Simulation summary

AlNbHfC (P-3m1), uniaxial [0001] strain of +3% by r2SCAN meta-GGA -> D(E) averaged from about 0.2 eV below to about 0.2 eV above E_F 0.331 states/eV per atom, strain energy per atom 10.49 meV per atom, axial stress under uniaxial loading (tensile positive) 7.174 GPa
AuCsBr2Cl (Cm), ε_biax = -2% in the (100) plane by DFT (PBEsol) (remark: doubtful: the gap is so narrow that the bands may be crossed or inverted) -> calculated VBM–CBM gap 0.1 eV
AlRu2Ta (P4/mmm), +3.6% shear deformation between [100] and [001] by DFT (PBE) -> mean NN distance 2.639 angstrom, shortest Ta–neighbor distance in the first coordination shell 2.667 angstrom, distance from Ta to its farthest first-shell neighbor 2.727 angstrom
YbMg2SbBi (P3m1), uniaxial [0001] strain of -1.5% by SCAN (remark: 4f levels left out) -> harmonic mean of the directional hole effective masses 0.189 m_e, strain energy per atom 1.176 meV per atom, axial stress under uniaxial loading (tensile positive) -0.944 GPa